Within r2SCAN on HSE06 geometries, Mn on the Ga site (Mn_Ga) in GaN (gallium nitride) (charge +2, spin 1, about C3v symmetry, nucleus: Ga with 4 N at 1.94 to 1.95 Å, 5.51 Å from the atom with the most spin, mean of 3 alike) is found to have a quadrupole coupling eQVzz/h of ⁶⁹Ga of -2.58 MHz and a net spin on the atom (in its Voronoi cell) of 0.000 electrons. Within HSE06, Cr on the Ga site (Cr_Ga) in beta-Ga2O3 [C2/m] (charge +2, spin 1/2, on the Ga site with 4 O at a mean 1.84 Å, about Cs symmetry, nucleus: Ga with 6 O at 1.91 to 2.13 Å, 3.44 Å from the atom with the most spin, mean of 2 alike) is found to have a quadrupole coupling eQVzz/h of ⁶⁹Ga of 19.0 MHz, a field-gradient asymmetry η of 0.74, a net spin on the atom (in its Voronoi cell) of 0.004 electrons, a net s spin on the atom (in its PAW sphere) of 0.002 electrons, a net p spin on the atom (in its PAW sphere) of 0.002 electrons and a net d spin on the atom (in its PAW sphere) of 0.001 electrons.